First-principles data

formula; symmetry; case; theory; electron affinity χ from a semilocal functional [eV]; ionization potential (semilocal DFT) [eV]
NiHfF7; P2/c; (10-2) surface; r²SCAN+rVV10; 9.48; 10.33